Computed values

According to Boltzmann equation in r2SCAN+rVV10, Hg5Te4Se in R3m has a mean relative phonon linewidth at 300 K (BTE, r2SCAN) of 14.40 %.
According to Boltzmann equation in r2SCAN+rVV10, anti-Ruddlesden–Popper Ca$_{4}$Bi$_{2}$O has a mean relative phonon linewidth at 300 K (BTE, r2SCAN) of 31.23 %.